Calculations on ordered Hf₀.₅Ti₀.₅Sn (P4/mmm, #123) with PBEsol yield a volume of 20 Å³/atom. With r²SCAN, we obtain for Ag2 Al2 La1 (I4/mmm, #139) ((110) plane strained biaxially by -1.5%) a volume of 21 Å³/atom. Calculations on TiSiO4 (F-43m) (+1.5% biaxial strain in the (001) plane) with PBEsol yield a volume of 21 Å³/atom. Calculations on Au4 Mg2 Ni1 (I4/mmm, #139) with optB86b-vdW yield a volume of 17 Å³/atom.